DFT results

1. Ge$_{0.07}$Sb$_{0.31}$Se$_{0.12}$S$_{0.5}$ glass: r2SCAN with HSE06's shift (remark: a learned potential made the glass; this method failed a lab check: Tauc gap, between like materials) theoretical Tauc band gap 2.01 eV